Crystal & Symmetry & Case & Theory & Remark & Highest stable charge state [e] & Lowest stable charge state q [e] \\
\hline
bromellite (BeO) & - & Pd in an interstitial position (Pd_i) & DD-RSH-CAM & a further charge may be stable; a lower state may be missing; this method missed its lab check & 4 & -4 \\
Mg3CdTe4 & P-43m & F on Te's site, an ordered alloy & HSE06 & this method missed its lab check & 1 & -1 \\